DFT results

| compound | symmetry | method | result |
|---|---|---|---|
| Pd3Ni | No. 139 | MEAM (force field) | shear modulus (Hill average) 53.56 GPa; Young's modulus (Hill average) 146.9 GPa; elastic constant C11 231.3 GPa; elastic constant C12 172.7 GPa; elastic constant C13 169.1 GPa; elastic constant C33 234.3 GPa |
| Sr3Cu2Ge3 | No. 63 | PET-OMat-S (machine-learned potential) | shear modulus (Hill average) 28.15 GPa; Young's modulus (Hill average) 69.46 GPa; Poisson's ratio (Hill average) 0.234; longitudinal speed of sound in a polycrystal 4.013 km/s; transverse speed of sound in a polycrystal 2.365 km/s; elastic Debye temperature 266.6 K |
| Nb2PtAl3 | No. 166 | MACE-MPA-0 (machine-learned potential) | shear modulus (Hill average) 86.07 GPa; Young's modulus (Hill average) 217.3 GPa; elastic constant C11 269.1 GPa; elastic constant C12 101.4 GPa; elastic constant C13 88.85 GPa; elastic constant C33 277.1 GPa |
| RbGaF3 | No. 2 | GGA-PBEsol | shear modulus (Hill average) 9.17 GPa; Young's modulus (Hill average) 23.62 GPa; Poisson's ratio (Hill average) 0.288; longitudinal speed of sound in a polycrystal 2.880 km/s; transverse speed of sound in a polycrystal 1.573 km/s |
| Co2Cu5Al | No. 166 | SevenNet-l3i5 (machine-learned potential) | shear modulus (Hill average) 54.36 GPa; Young's modulus (Hill average) 148.7 GPa; elastic constant C11 277.2 GPa; elastic constant C12 150.5 GPa; elastic constant C13 123.2 GPa; elastic constant C33 334.1 GPa |
| PdAu4Ag4 | No. 139 | EAM (force field) | shear modulus (Hill average) 34.94 GPa; Young's modulus (Hill average) 96.73 GPa; elastic constant C11 198.5 GPa; elastic constant C12 92.74 GPa; elastic constant C13 126.6 GPa; elastic constant C33 164.5 GPa |
| VFe2S4 | No. 6 | PET-OMat-S (machine-learned potential) | shear modulus (Hill average) 28.58 GPa; Young's modulus (Hill average) 71.95 GPa; highest zone-centre vibration of the computed cell 429.8 cm⁻¹; Poisson's ratio (Hill average) 0.259; longitudinal speed of sound in a polycrystal 4.521 km/s; transverse speed of sound in a polycrystal 2.579 km/s |
| BeHg4Te5 | No. 82 | SevenNet-l3i5 (machine-learned potential) | shear modulus (Hill average) 13.54 GPa; Young's modulus (Hill average) 36.26 GPa; elastic constant C11 52.58 GPa; elastic constant C12 28.16 GPa; elastic constant C13 32.34 GPa; elastic constant C33 48.34 GPa |